Computed values

Formula & Symmetry & System & Method & Remark & Result \\
\hline
In2MgSiTeSe3 & Cm & - & GGA-PBEsol & - & average nearest-neighbor distance at the 14-coordinate In site 3.579 Å \\
FeMnAl2 & P4/mmm & - & SevenNet-0 (machine-learned potential) & without LO-TO splitting & ω_max(Γ) 309 cm-1 \\
Au3CuNi2Pt6Rh4 & P1 & - & r²SCAN & doubtful: it includes the strain energy of another functional's geometry & formation energy per atom 0.03 eV/atom \\
CdSb2 & P-3m1 & - & HSE & - & density of states N(E) averaged over approximately EF ± 0.2 eV 0.340 states/eV per atom; avg. Fermi velocity vF 9.480 10⁵ m/s \\
Cd2Hg2S3Se & Pmm2 & - & TASK & - & computed bandgap 1.19 eV \\
SnAg2Se2Te & Cmc21 & under 0.5 GPa & HSE & - & computed minimum vertical band gap 0.857 eV \\
Mg3Co2Y & P6/mmm & - & GGA-PBEsol & - & formation energy per atom 0.16 eV/atom \\
MgPbSe2 & P4/mmm & P-1 ordering, 67% unlike pairs & GGA-PBEsol & - & atomic volume 25.0 Å³/atom \\